First-principles data

formula  space group  case  method  remark  surface energy [J/m²]  observed
LiAg  P6_3/mmc  (10-10) surface plane, 7.6 Å film  revPBE  doubtful: it includes the strain energy of another functional's geometry  0.6  -
PdInSn  P3m1  (11-20) surface plane, 8.6 Å film  revPBE  doubtful: it includes the strain energy of another functional's geometry  0.5  -
ordered In0.5Al0.5Sb  I-42d  (110) surface plane, 4.5 Å film  revPBE+D3(BJ)  doubtful: it includes the strain energy of another functional's geometry  0.7  -
BeHgZnTe3  Cm  (010) surface plane, 8.5 Å film  DFT (PBEsol)  -  0.3  -
TiNbCN  R3m  (11-20) surface, 7.7 Å film  PET-OMAD-S (machine-learned potential)  -  3.1  -
VCoNiSi3  R3m  (11-20) surface plane, 3.8 Å film  PET-OMat-S (machine-learned potential)  -  1.9  -
PtTe  R-3m  (11-20) surface, 7.9 Å film  AM05  doubtful: it includes the strain energy of another functional's geometry  0.8  -
ε-FeSi  P213  (001) surface, 13.3 Å film  DFT (PBEsol)  doubtful  2.7  -
ordered In0.4Ga0.6As  I-4m2  (100) surface plane, 4.1 Å film  DFT (PBEsol)  -  0.5  -
δ-Al3Ni2  -  (0001) surface plane, 14.7 Å film  PW91  -  1.8  -
SrGaAl2Si  P-3m1  (11-20) surface, 6.3 Å film  PET-MAD-S 1.6 (machine-learned potential)  -  0.9  -
hexagonal close-packed Lu  -  (10-10) surface plane, 18.2 Å film  DFT (PBE)  -  1.1  -
Pb2SSe  R-3m  (11-20) surface, 8.6 Å film  r2SCAN meta-GGA  doubtful: it includes the strain energy of another functional's geometry  0.3  -
face-centered cubic Pt  -  (001) surface plane, 3.9 Å film  PBE+SOC  doubtful: it includes the strain energy of another functional's geometry  1.8  Pt (Fm-3m): mean surface energy = 2.28 J/m² (polycrystal)
CaFe2P2  I4/mmm  (100) surface plane, 5.7 Å film  MACE-MPA-0 (machine-learned potential)  -  1.8  -
rock-salt NiO  -  (110) surface plane, 8.6 Å film  rev-vdW-DF2  doubtful: it includes the strain energy of another functional's geometry  1.0  -